| Crystal | Space group | Theory | Result |
|---|---|---|---|
| cesium nickel bromide (CsNiBr3) | No. 194 | r²SCAN+U+rVV10 | rms vibrational amplitude of cesium along a single axis at T = 0 K 0.051 angstrom; rms vibrational amplitude of nickel along a single axis at T = 0 K 0.049 angstrom; rms vibrational amplitude of bromine along a single axis at T = 0 K 0.050 angstrom |
| bixbyite-type promethium oxide | - | r²SCAN | rms vibrational amplitude of promethium along a single axis at T = 0 K 0.031 angstrom; rms vibrational amplitude of oxygen along a single axis at T = 0 K 0.056 angstrom |